LiSiBO4 [I-4] was studied in r2SCAN, where its calculated bandgap equals 7.40 eV.